Calculated properties

| compound | system | functional | remark | q_O (IAO, ground state) [e] |
|---|---|---|---|---|
| ZrO$_{2}$/SiO$_{2}$ gate stack on Si(001) | O atom (bonded to 3 Zr at 1.94 to 2.27 Å; 2.5 Å from the defect's centre; 3.4 Å into the amorphous ZrO2 from the SiO2/ZrO2 interface nearest the channel's lower face) at interstitial O (charge -2; 3.2 Å into the amorphous ZrO2 from the SiO2/ZrO2 interface nearest the channel's lower face) in a stack | HSE06 hybrid DFT | one small model of the interface; includes a wider rearrangement of the stack | -0.74 |
| Al2O3 on GaN(0001) | O atom (bonded to 2 Al at 1.94 to 1.96 Å and 2 Ga at 2.01 to 2.07 Å; 4.4 Å from the defect's centre; 0.8 Å into the amorphous Al2O3 from the interface at the Ga face (0001) of GaN) at an N vacancy with added 2 F (charge +1; 1.1 Å into the GaN from the interface at the Ga face (0001) of GaN) in a stack | HSE06 hybrid DFT | one small model of the interface; the glass has partly ordered; includes a wider rearrangement of the stack | -0.79 |
| amorphous SiO$_{2}$ with an amorphous Al$_{2}$O$_{3}$ overlayer | O atom (bonded to 3 Al at 1.76 to 1.82 Å; 2.6 Å from the defect's centre; 2.9 Å into the amorphous Al2O3 from the interface) at an O vacancy (charge 0; 5.2 Å into the amorphous Al2O3 from the interface) in a stack | HSE06 hybrid DFT | one small model of the interface | -0.89 |
| monoclinic HfO$_{2}$(001)/amorphous SiO$_{2}$ stack | O atom (bonded to 2 Si at 1.62 to 1.63 Å with an angle of 146°; 4.3 Å from the defect's centre; 3.6 Å into the amorphous SiO2 from the interface) at an O vacancy (charge +2; 6.2 Å into the amorphous SiO2 from the interface) in a stack | HSE06 hybrid DFT | one small model of the interface; includes a wider rearrangement of the stack; atoms move off their sites | -0.92 |
| HfO2/SiO2 on Si(001) | O atom (bonded to 3 Hf at 2.03 to 2.17 Å; 5.2 Å from the defect's centre; 1.1 Å into the amorphous HfO2 from the SiO2/HfO2 interface nearest the channel's upper face) at an O vacancy (charge 0; 0.1 Å into the amorphous SiO2 from the SiO2/HfO2 interface nearest the channel's upper face) in a stack | HSE06 hybrid DFT | one small model of the interface | -0.78 |
| amorphous InGaZnO$_{4}$ with an amorphous Al$_{2}$O$_{3}$ overlayer | O atom (bonded to 1 Ga at 1.83 Å, 1 Al at 1.86 Å and 1 Zn at 1.98 Å; 3.0 Å from the defect's centre; 0.8 Å into the amorphous InGaZnO4 from the interface) at a Ga vacancy with added 2 H (charge -1; 2.3 Å into the amorphous InGaZnO4 from the interface) in a stack | HSE06 hybrid DFT | one small model of the interface; includes a wider rearrangement of the stack; an unsure alignment; the passivant doesn't stay bonded at the defect | -0.96 |
| amorphous HfO2 on monolayer WS2 | O atom (bonded to 3 Hf at 2.01 to 2.28 Å; 2.4 Å from the defect's centre; 3.7 Å into the amorphous HfO2 from the interface) at an O vacancy (charge +2; 2.1 Å into the amorphous HfO2 from the interface) in a stack | HSE06 on HSE06+D3(BJ) geometries | one small model of the interface; includes a wider rearrangement of the stack | -0.77 |
| amorphous InGa$_{3}$Zn$_{2}$O$_{8}$ with an amorphous HfO$_{2}$ overlayer | O atom (bonded to 1 H at 0.96 Å, 1 Ga at 1.86 Å and 1 Zn at 2.02 Å; bonded to the added H; 0.4 Å into the amorphous InGa3Zn2O8 from the interface) at Si on Ga's site with added H (charge +2; 1.8 Å into the amorphous InGa3Zn2O8 from the interface) in a stack | HSE06 hybrid DFT | one small model of the interface; includes a wider rearrangement of the stack | -0.85 |
| SiO$_{2}$-covered Si(001) | O atom (bonded to 2 Si at 1.64 to 1.65 Å with an angle of 153°; 3.9 Å from the defect's centre; 0.3 Å into the Si from the interface) at a Si dangling bond (backed by three Si, a model of the Pb1 centre) with added S (charge 0; spin moment 1 μB; 0.3 Å into the Si from the interface) in a stack | HSE06 hybrid DFT | one small model of the interface | -0.90 |
| Al$_{2}$O$_{3}$-covered Si(001) | O atom (bonded to 2 Al at 1.72 to 1.76 Å with an angle of 139°; 3.2 Å from the defect's centre; 1.9 Å into the amorphous Al2O3 from the interface) at a Si dangling bond (backed by three Si) with P in place of the Si (charge 0; 0.7 Å into the Si from the interface) in a stack | HSE06 hybrid DFT | one small model of the interface | -0.94 |
| amorphous HfO2 on amorphous InGaZnO4 | added O atom (bonded to 1 O at 1.46 Å, 1 Hf at 2.10 Å and 1 Zn at 2.18 Å; 0.5 Å into the amorphous HfO2 from the interface) at interstitial O (charge 0; 0.5 Å into the amorphous HfO2 from the interface) in a stack | HSE06 hybrid DFT | one small model of the interface | -0.54 |
| amorphous HfO2 on monolayer MoS2 | O atom (bonded to 3 Hf at 1.97 to 2.20 Å; 2.1 Å from the defect's centre; 3.3 Å into the amorphous HfO2 from the interface) at an O vacancy (charge 0; 4.2 Å into the amorphous HfO2 from the interface) in a stack | HSE06 on HSE06+D3(BJ) geometries | one small model of the interface | -0.74 |
| amorphous Al2O3 on monolayer MoS2 | O atom (bonded to 2 Al at 1.70 to 1.71 Å with an angle of 111°; 0.0 Å from the defect's centre; 1.6 Å into the amorphous Al2O3 from the interface) at an O dangling bond (backed by two Al) (charge -1; 1.6 Å into the amorphous Al2O3 from the interface) in a stack | HSE06 on HSE06+D3(BJ) geometries | one small model of the interface | -0.97 |
| a-Al$_{2}$O$_{3}$ on bixbyite-type In$_{2}$O$_{3}$(001) | O atom (bonded to 1 H at 0.98 Å, 1 Fe at 2.18 Å and 2 In at 2.32 to 2.37 Å; bonded to the added H and Fe; 4.5 Å into the bixbyite In2O3 from the interface) at Fe on In's site with added H (charge +1; spin moment 5 μB; 3.8 Å into the bixbyite In2O3 from the interface) in a stack | HSE06 hybrid DFT | one small model of the interface | -0.83 |
| Al$_{2}$O$_{3}$/4H-SiC(0001) stack | O atom (bonded to 1 C at 1.49 Å and 2 Al at 1.75 to 2.17 Å; 2.1 Å from the defect's centre; 0.6 Å into the amorphous Al2O3 from the interface at the C face (000-1) of 4H-SiC) at an O vacancy (charge +2; 1.8 Å into the amorphous Al2O3 from the interface at the C face (000-1) of 4H-SiC) in a stack | HSE06 hybrid DFT | one small model of the interface; includes a wider rearrangement of the stack; atoms move off their sites | -0.64 |
| amorphous In$_{3}$GaZn$_{2}$O$_{8}$ with an amorphous Al$_{2}$O$_{3}$ overlayer | O atom (bonded to 1 N at 1.22 Å; bonded to the added N; 1.7 Å into the amorphous In3GaZn2O8 from the interface) at an O vacancy with added N (charge +3; spin moment 2 μB; 1.1 Å into the amorphous In3GaZn2O8 from the interface) in a stack | HSE06 hybrid DFT | one small model of the interface; includes a wider rearrangement of the stack; atoms move off their sites | -0.21 |
| SiO$_{2}$ on polar-face GaN | added O atom (bonded to 1 H at 0.97 Å and 2 Ga at 1.99 to 2.01 Å; 0.6 Å into the amorphous SiO2 from the interface at the Ga face (0001) of GaN) at a Ga dangling bond (backed by three N) with added OH (charge 0; 0.4 Å into the amorphous SiO2 from the interface at the Ga face (0001) of GaN) in a stack | HSE06 hybrid DFT | one small model of the interface | -0.70 |
| amorphous In$_{2}$O$_{3}$ with an amorphous HfO$_{2}$ overlayer | O atom (bonded to 1 N at 1.38 Å, 1 Hf at 2.16 Å and 1 In at 2.32 Å; bonded to the added N; 0.9 Å into the amorphous In2O3 from the interface) at an O vacancy with added N (charge +4; spin moment 1 μB; 0.3 Å into the amorphous In2O3 from the interface) in a stack | HSE06 hybrid DFT | one small model of the interface; includes a wider rearrangement of the stack; atoms move off their sites | -0.47 |
| Hf$_{0.5}$Zr$_{0.5}$O$_{2}$ (orthorhombic, (100) orientation) on Al$_{2}$O$_{3}$ (amorphous) | added O atom (bonded to 3 Al at 1.76 to 1.86 Å; 3.4 Å into the amorphous Al2O3 from the interface) at interstitial O (charge -2; 3.4 Å into the amorphous Al2O3 from the interface) in a stack | HSE06 hybrid DFT | one small model of the interface; the alloy is an ordered stand-in; includes a wider rearrangement of the stack; a lower structure may be missing | -0.91 |
| amorphous Al$_{2}$O$_{3}$ with an amorphous ZrO$_{2}$ overlayer | O atom (bonded to 3 Al at 1.72 to 1.88 Å; 1.8 Å from the defect's centre; 3.2 Å into the amorphous Al2O3 from the interface) at an O vacancy (charge +2; 2.0 Å into the amorphous Al2O3 from the interface) in a stack | HSE06 hybrid DFT | one small model of the interface; includes a wider rearrangement of the stack | -0.89 |
| HfO$_{2}$/SiO$_{2}$ on Si$_{0.5}$Ge$_{0.5}$(001) pseudomorphically strained to Si | O atom (bonded to 1 Si at 1.59 Å and 1 Hf at 2.01 Å with an angle of 160°; 0.1 Å into the amorphous HfO2 from the SiO2/HfO2 interface nearest the channel's lower face) in a stack | HSE06 hybrid DFT | one small model of the interface; the alloy is an ordered stand-in | -0.87 |
| amorphous InGaZn$_{4}$O$_{7}$ with an amorphous HfO$_{2}$ overlayer | O atom (bonded to 2 Zn at 1.95 to 1.97 Å and 1 Hf at 2.06 Å; 3.1 Å from the defect's centre; 0.5 Å into the amorphous InGaZn4O7 from the interface) at an O vacancy (charge 0; 2.7 Å into the amorphous InGaZn4O7 from the interface) in a stack | HSE06 hybrid DFT | one small model of the interface | -1.17 |